DFT results

LDA run on MgScNiCu (space group F-43m, cubic), Zr substitutional on Sc, 1 in every 8 substituted finished: DOS within ~0.4 eV of EF = 0.669 states/eV per atom
HSE06 run on Ba2HfSe4 (space group P2_1/m, monoclinic), Zr substitutional on Hf, 1 in every 4 substituted finished: calculated maximum gap around the Fermi energy = 2.926 eV, calculated energy of the lowest unoccupied state relative to the highest occupied state = 2.926 eV